DFT results

formula  case  method  remark  IR intensity per cell with the field normal to the surface [km/mol]
Q³ α-cristobalite SiO$_2$(101) surface (4.9 SiOH nm⁻²)  band of the O-H stretch of weakly hydrogen-bonded OH bonded to Si (3 modes per cell) at the reacting site after the step O-MoCl4* + BEt3 → O-MoEtCl3* + BEt2Cl (earlier: MoCl5 binds at O-H and loses Cl as HCl), cell area 1.6 nm²  rev-vdW-DF2  not checked against measurements; the product may have lower forms  200
(2×1)-reconstructed Si(100) surface with each dimer atom capped by a single H  band of the antisymmetric deformation of CH3 bonded to C (12 modes per cell) at the reacting site after the step Si-H* + Mo(NtBu)2(NMe2)2 → Si-Mo(NtBu)2(NMe2)* + HNMe2, cell area 1.2 nm²  r²SCAN+rVV10  not checked against measurements; the product may have lower forms  12